Simulation summary

Ta4Nb3VW4Mo4 (Amm2) was studied in TM (remark: doubtful: it includes the strain energy of another functional's geometry), where its mixing energy relative to TaNbWMo and TaVWMo in the Cmmm structure equals 6.835 meV atom⁻¹.